Calculated properties

Formula; Space group; Functional; Remark; Formation energy per atom [eV per atom]
ordered Ta0.5Nb0.5N; P-6m2, no. 187; DFT-PBE; -; -1.11
SrCa6Sn; P4/mmm, no. 123; SevenNet-0 (machine-learned potential); -; -0.18
In4C2Ge; R3m; DFT (LDA); -; 0.84
GaBNP; P3m1, no. 156; rev-vdW-DF2; -; 0.26
MnFe2Pd3; P2/m, no. 10; DFT-PBE; -; -0.08
MnCoAs2O7; C2; PBE+U; -; -1.74
LiIr; P-6m2, no. 187; DFT-PBEsol; -; -0.20
Ga2AlBN4; Pm, no. 6; DFT (LDA); doubtful: it includes the strain energy of another functional's geometry; -1.06
K6NbVSe8; R3, no. 146; PET-MAD-S 1.6 (machine-learned potential); -; -1.30
Sr2ZrSnO6; P4/mmm, no. 123; DFT-PBEsol; -; -2.85
Cs2CdSnCl6; P4/mmm; DFT-PBE; -; -1.51
FeAgSnSb; Pmn21, no. 31; DFT (LDA); doubtful: it includes the strain energy of another functional's geometry; 0.27